Computed values

Crystal & Space group & System & Method & Remark & Result \\
\hline
Zn$_{2}$SnO$_{4}$ & P4$_{1}$22 & substitutional Bi impurity at the Zn site, Wyckoff position 4c, coordinated by 4 O at an average distance of 1.99 Å & HSE06 + a hydrogenic model with r2SCAN's band mass & spin-orbit coupling matters here, and is left out; the host's gap may be too narrow & (+1/0) charge transition level above the VBM 3.30 eV; donor ionization energy (+1/0) 0.03 eV \\
in-plane Se divacancy in free-standing monolayer 2H-MoSe$_{2}$ & - & - & HSE06 & such values missed their lab check & (+1/0) charge transition level above the VBM -0.36 eV; donor ionization energy (+1/0) 2.33 eV; vacuum-referenced (+1/0) charge transition level -6.08 eV; acceptor ionization energy (0/-1) 1.33 eV; (0/-1) charge transition level below the CBM 0.65 eV; vacuum-referenced (0/-1) charge transition level -4.39 eV \\
monoclinic HfO2 & P21/c & Br on O's site, on the O site with 3 Hf neighbours at a mean 2.08 Å, net spin 1 μB at charge +4 and 0 μB at charge +3 & HISS & it has rearranged away from the named sites; one charge is never the lowest (negative U); the host itself traps this carrier about as well; this method missed its lab check & (+4/+3) charge transition level above the VBM 0.52 eV; (+4/+3) charge transition level below the CBM 6.05 eV \\
beta-Si$_{3}$N$_{4}$ & - & interstitial Au atom & r2SCAN with HSE06 band edges & a lower state may be missing; spin-orbit coupling matters here, and is left out; less sure for a partly filled d or f shell; a charge may not be stable; the host's gap may be too narrow & (+1/0) charge transition level above the VBM 3.19 eV; donor ionization energy (+1/0) 2.58 eV; acceptor ionization energy (0/-1) 3.39 eV; (0/-1) charge transition level below the CBM 2.37 eV \\
diamond-cubic Ge & Fd-3m & substitutional K & HSE06 + a hydrogenic model with r2SCAN's band mass & an unsure finite-size correction; not converged with the cell's size; spin-orbit coupling matters here, and is left out; this method missed its lab check & acceptor ionization energy (0/-1) 0.01 eV; (0/-1) charge transition level below the CBM 0.75 eV \\
baddeleyite (ZrO$_{2}$) & - & substitutional F impurity at the O site, most favourable atomic arrangement for each defect charge & DD-r2SCAN & not checked against measurements & (+1/0) charge transition level above the VBM 5.56 eV; pressure dependence of the (+1/0) level above E$_{V}$, d(E$_{T}$ − E$_{V}$)/dP 21 meV/GPa; pressure derivative of the (+1/0) level depth below the conduction-band minimum -19 meV/GPa \\
Si interstitial inside the layer of free-standing monolayer 2H-WS$_{2}$ & - & - & HSE06 & the same atoms are lower as another defect; a charge is only barely stable; such values missed their lab check & acceptor ionization energy (0/-1) 2.27 eV; (0/-1) charge transition level below the CBM 0.09 eV; vacuum-referenced (0/-1) charge transition level -3.85 eV \\
zinc-blende GaAs & - & substitutional I impurity at the As site & r2SCAN with HSE06 band edges + a hydrogenic model with r2SCAN's band mass & spin-orbit coupling matters here, and is left out & (+2/+1) charge transition level above the VBM 1.33 eV; (+2/+1) charge transition level below the CBM 0.02 eV; (+1/0) charge transition level above the VBM 1.35 eV; donor ionization energy (+1/0) 0.01 eV \\
diamond cubic Si & Fd-3m & complex formed by a vacancy and an interstitial Cl atom, spin magnetic moments of 1 and 0 μB in charge states +2 and +1, respectively & HSE06 & may be a broken-symmetry spin state & (+2/+1) charge transition level above the VBM 0.17 eV; (+2/+1) charge transition level below the CBM 0.97 eV \\
MgAl2O4 spinel & Fd-3m & In on Al's site & r2SCAN with HSE06 band edges & may be too deep; the host's gap may be too narrow & (0/-2) charge transition level above the VBM 6.75 eV; (0/-2) charge transition level below the CBM 0.43 eV \\
sapphire (Al$_{2}$O$_{3}$) & - & substitutional Rh impurity at the Al site, spin magnetic moments of 1 and 0 μB in charge states -3 and -4, respectively & HSE06 & one charge is never the lowest (negative U); an unsure charge correction & (-3/-4) charge transition level above the VBM 7.38 eV; (-3/-4) charge transition level below the CBM 0.74 eV \\
h-BN & - & substitutional O impurity at the N site & HSE06 & the host's gap may be too narrow; this method missed its lab check & (+1/-1) charge transition level above the VBM 4.73 eV; (+1/-1) charge transition level below the CBM 0.78 eV \\